When PtSe2 (space group P-3m1, no. 164) is calculated with optB88-vdW (remark: the same as without the splitting, since it is a metal in optB88-vdW), the highest zone-centre mode frequency (LO/TO splitting included) is 211 cm^-1.

When AlSb (space group F-43m) is calculated with DFT (PBE), the highest zone-centre mode frequency (LO/TO splitting included) is 321 cm^-1 and the LO phonon frequency at Γ is 321 cm^-1. In the lab, it shows a zone-centre LO phonon of 42.1 meV (single crystal, 300 K, p-type, infrared reflectivity).

When t-Na3SbS4 is calculated with B3LYP, the highest zone-centre mode frequency (LO/TO splitting included) is 392 cm^-1.

We ran PBE0 on rock-salt NbC (space group Fm-3m, no. 225) (remark: the same as without the splitting, since it is a metal in PBE0) and found that its highest zone-centre mode frequency (LO/TO splitting included) is 549 cm^-1.